Simulation summary

ωB97X-D3(BJ) predicts that gaseous GeF3I⁻ (doublet, anion of: trifluoroiodogermane) has a center-to-ligand d_min(Ge–F) of 1.771 angstrom, a longest centre–ligand distance r_max(Ge–F) of 1.800 angstrom, a germanium–iodine distance of 2.845 angstrom, a smallest F–Ge–F valence angle of 98 deg, a largest fluorine–germanium–fluorine bond angle of 99 deg and a smallest angle subtended at germanium by its fluorine and iodine neighbours of 101 deg.

ωB97X-D3(BJ) gives gaseous GeF4⁺ (doublet, cation of: germanium tetrafluoride) a center-to-ligand d_min(Ge–F) of 1.654 angstrom, a longest centre–ligand distance r_max(Ge–F) of 1.784 angstrom, a smallest F–Ge–F valence angle of 69 deg and a largest fluorine–germanium–fluorine bond angle of 122 deg.

ωB97X-D3(BJ) predicts that gaseous GeF4(NCMe) (name: (acetonitrile)tetrafluorogermanium) has a center-to-ligand d_min(Ge–F) of 1.712 angstrom, a longest centre–ligand distance r_max(Ge–F) of 1.721 angstrom, a germanium–nitrogen distance of 2.285 angstrom, a smallest F–Ge–F valence angle of 100 deg, a largest fluorine–germanium–fluorine bond angle of 117 deg and a smallest angle subtended at germanium by its fluorine and nitrogen neighbours of 80 deg.